Computed values

Calculations on the point defect N$_{\mathrm{O}}$ in ordered Hf$_{0.5}$Zr$_{0.5}$O$_2$ (Pc) (on the O site with 2 Hf + 2 Zr neighbours at a mean 2.19 Å, net spin 1 μB at charge +4 and 0 μB at charge +3) with DFT-HSE06 (remark: it has rearranged away from the named sites; one charge is never the lowest (negative U); the host also self-traps holes; such energies were too low in their lab check) yield a vertical optical ionization energy, hole to the valence band, initial charge state +4 of 2.61 eV.
Calculations on the point defect Zr$_{\mathrm{Hf}}$ in ferroelectric orthorhombic HfO$_2$ (net spin 0 μB at charge 0 and 1 μB at charge -1) with DFT-HSE06 (remark: such energies were too low in their lab check) yield a vertical excitation energy from the defect level to the CBM, initial charge state -1 of 1.41 eV and a vertical transition energy for radiative hole capture, initial charge state -1 of 4.68 eV.
Calculations on the point defect Ru$_{\mathrm{In}}$ in bixbyite In$_2$O$_3$ (Ia$\bar{3}$) (on the In site with 6 O neighbours at a mean 2.18 Å, net spin 2 μB at charge +1 and 1 μB at charge 0) with DFT-HSE06 (remark: such energies were too low in their lab check) yield a vertical excitation energy from the defect level to the CBM, initial charge state 0 of 0.86 eV.